Simulation summary

compound & space group & system & theory & largest lasting moment of a d shell in the paramagnet [μB] & largest instantaneous moment of a d shell [μB] & mass enhancement of the quasiparticles \\
\hline
ZnHfPtPd & F-43m, #216 & using the MgHfPtPd cell parameters & PBEsol+DMFT & 0.010 & 0.729 & 1.006 \\